non-crystalline In–Ga–Zn oxide with [In]:[Ga]:[Zn] = 1:1:4, Zn atom (bonded to 5 O; 3.52 Å from the defect) at an O vacancy with one H 4.2 Å away (charge -1; as H on metal; the missing O was bonded to 4 Zn; the metals nearest to the vacant site are Zn at 1.5 Å, Zn at 1.7 Å, In at 2.1 Å, Zn at 2.7 Å and Zn at 3.3 Å) / HSE06 on r2SCAN geometries (remark: such values missed their lab check; a learned potential made the glass; it may ionize in a larger cell; metals trap two of the electrons, and in HSE06 such forms are almost never as stable as charge +1) / quadrupole coupling C_Q of ⁶⁷Zn: -8.9 MHz
amorphous Ga-Zn oxide (Ga:Zn = 5:1), Zn atom (bonded to 4 O; to 5 O without the defect; 3.86 Å from the defect) at an O vacancy holding one H (charge +1; as H on metal; the missing O was bonded to 3 Ga; nearest metals Ga at 1.7 Å, Ga at 2.7 Å, Ga at 2.8 Å, Ga at 3.1 Å and Ga at 3.4 Å) / LAK on r2SCAN geometries (remark: such values missed their lab check; a learned potential made the glass) / quadrupole coupling C_Q of ⁶⁷Zn: 39.2 MHz